scandium lead arsenide (ScPb₆As₇) (No. 148) | revTPSS | density ρ: 8.45 g/cm3 | DOS(EF): 0.52 per eV per atom
tantalum monocarbide (No. 194) | r2SCAN+rVV10 | bandwidth of hyperbolic dispersion: 0.00 eV | C*ab: 15 | CIE L*: 80 | color coordinate a*: 3 | CIE b*: 14 | smallest eigenvalue of the plasma frequency tensor: 3.24 eV
RhSn intermetallic (No. 191), (0001) facet | r2SCAN | work function: 4.5 eV
RbHf₂Zr₄As₃Te₆ (No. 12) | r2SCAN | calculated E_gap: 0.0 eV
PbSnSe2 (P21/c) | r2SCAN+rVV10 | net magnetization: 0.0 μ_B/atom
LiGa6Si (Imma) | perturbation theory (r2SCAN) | high-frequency dielectric constant used as input to AMSET: 17.6
InGe₃P (No. 44) | r2SCAN+rVV10 | net magnetization: 0.0 μ_B/atom
ZB gallium(III) arsenide | HSE06 | calculated smallest direct gap: 1.45 eV | calculated band gap including spin-orbit coupling: 1.33 eV [expt.: band gap 1.4 eV (300 K), band gap 1.43 eV (bulk)]